When polar orthorhombic (Pca21) Hf0.5Zr0.5O2 with Al on 6.25% of the cation sites and compensating vacancies on 1.56% of the O sites (epitaxially strained to the (111) plane of the polar phase at -1% biaxial strain, in its own lowest-energy orientation, single Hf15Zr15Al2O63 SQS) is calculated with r²SCAN+rVV10, the effective coordination number around Al is 4.9, the mean bond length at Al sites is 1.889 Å, the effective coordination number around Hf is 6.6, the mean bond length at Hf sites is 2.120 Å, the effective coordination number around Zr is 6.5 and the mean bond length at Zr sites is 2.130 Å.
When the exchange reaction Al(CH3)2Cl(g) + SiCl4(g) → Al(CH3)Cl2(g) + SiCl3CH3(g) is calculated with ωB97X-D3(BJ), the ΔS_r(T = 298 K, P = 1 bar) is 4.7 J/(mol K) and the ZPE correction to ΔH_rxn is 4.4 kJ mol⁻¹.
We ran r2SCAN on Si_Ga at an a-type edge threading dislocation in GaN (No. 186) (Burgers vector 1/3⟨11-20⟩, line along [0001], glide plane (1-100), core structure: 8 ring, one defect per 10.4 Å of line) and found that its distance between silicon and its closest atom in the bulk, charge +1 is 1.78 Å and its Löwdin charge of Si in the bulk, charge state +1 is 1.46 e.
We ran HSE06+D3(BJ) on an O dangling bond backed by a single Si near the interface of amorphous SiO2 deposited on monolayer MoS2 (within non-crystalline SiO2, 0.5 Å from interface no. 1) (remark: one site in one model; a metastable level; includes a wider rearrangement of the stack; not converged with the cell's size; this method missed its lab check; includes rebonding) and found that its vertical level above valence band of monolayer MoS2 (charge 0 to -1) is 1.62 eV, its energy gained by relaxing the defect in charge state -1 from the geometry of charge state 0 is 0.84 eV, its vertical level above valence band of monolayer MoS2 (charge -1 to 0) is 0.23 eV, its energy gained by relaxing the defect in charge state 0 from the geometry of charge state -1 is 0.55 eV and its configuration coordinate displacement ΔQ for the 0/-1 transition is 73.9 amu^½ Å.